| Formula | System | Functional | Remark | Result |
|---|---|---|---|---|
| bare AlN(10-10) surface | surface N atom (bonded to H and 3 Al; level with the adsorbate-free surface's top heavy atom) beside reacted H2O (split into OH (on Al) and H (on N)), surface concentration Γ = 1.08 nm⁻² | r2SCAN on r2SCAN+rVV10 geometries | other products may be lower | ground-state partial charge on N from Bader analysis -2.03 e; Bader atomic charge q(N) in the core-hole final state, hole charge counted -1.59 e |
| slab model of the orthorhombic Pca21 HfO2 (101) surface (free-standing, 8 cation layers) | polar axis along c, N substituted for O on the positive face and F for O on the negative face, 1 of each per 36 Å² cell | r2SCAN+rVV10 | not checked against measurements | effective CN in cation plane 7, counted from the surface toward which the polarization points 6.5; effective CN in cation plane 8, counted from the surface toward which the polarization points 5.1 |
| bare Ru(0001) | HfCl4 adsorbed on a full inhibitor layer of isopropanol (bound by iPrOH → C3H7O* + ½ H2; 3.8 per nm²), 1.57 nm² cell, gas at 10 Pa | transition-state theory on optB88-vdW//r2SCAN+rVV10 | not checked against measurements; it binds more strongly between the inhibitors; rates may be too high at low temperature; with estimated vibrations | lg θeq for molecular adsorption at 250 °C, with no reactions considered -8.5 |
| a Ga dangling bond (backed by three N) near the interface of Si3N4 on the polar faces of Al0.25Ga0.75N | 0.6 Å into the Al0.25Ga0.75N from interface 1, the metal face, (0001), of Al0.25Ga0.75N against Si3N4, total charge +1, reaction: Ga-H + H on an anion → bare Ga + H2 | r2SCAN + transition-state theory with a kT/h prefactor | one path at one site in one model; not checked against measurements | log10 of the ZPE-corrected forward rate constant in s⁻¹ at 125 °C -1.8; log10 of the ZPE-corrected forward rate constant in s⁻¹ at 400 °C 4.4; common logarithm of the zero-point-corrected back-reaction rate in s⁻¹ at 125 °C 8.2; common logarithm of the zero-point-corrected back-reaction rate in s⁻¹ at 400 °C 10.4 |
| unpassivated, adsorbate-free Si(001) surface, 2×1 | reaction SnH4(g) → SnH3* + H* (dissociative adsorption) at neighbouring atoms of two dimers in one row (bare Si and bare Si), in-plane supercell area 2.36 nm² | HSE06-D3(BJ)//r2SCAN+rVV10 | r2SCAN+rVV10 missed its lab check on barriers; a barrierless path may exist; a state with two lone dangling bonds may have a lower, spin-polarized form | Ea (relative to the adsorbed state) 0.14 eV; ETS relative to separated reactants -0.68 eV; reverse activation energy 1.82 eV |
| bare W(110) | ordered monolayer of the thiol C6H5F9S (R-SH → RS* + ½ H2, R = 1H,1H,2H,2H-perfluorohexyl) | BEEF-vdW on rev-vdW-DF2 geometries | not checked against measurements; a small difference, which magnifies errors | grafting energy per additional molecule between grafting densities of 2.36 and 2.83 nm⁻² (negative = favourable) -2.7 eV; grafting energy per additional molecule between grafting densities of 2.83 and 3.54 nm⁻² (negative = favourable) -2.0 eV |
| an isolated pair of neutral Nb and Sb atoms | lowest electronic state found, the interaction energy over the bare nuclei's repulsion | scalar-relativistic r2SCAN | not checked against measurements | Coulomb screening function at an internuclear distance of 0.35 Å 0.0961; Coulomb screening function at an internuclear distance of 0.4 Å 0.0753; Coulomb screening function at an internuclear distance of 0.45 Å 0.0606; Coulomb screening function at an internuclear distance of 0.5 Å 0.0500; Coulomb screening function at an internuclear distance of 0.6 Å 0.0346; Coulomb screening function at an internuclear distance of 0.7 Å 0.0236 |
| an O vacancy near the interface of HfO2/SiO2 on Si(001) | 0.3 Å into the Si from interface 1, the upper (001) face of Si against SiO2, total charge 0, reaction: among the atoms of Si-Si + HCl, a step that breaks Si-Si, Hf-Cl and O-H and forms Si-H, Si-Cl and Si-H | HISS | one path at one site in one model; a more direct path may be much lower; an end point may not be fully relaxed; more than one step, with one saddle converged; the path dips below its end; not checked against measurements | reverse activation energy 0.95 eV |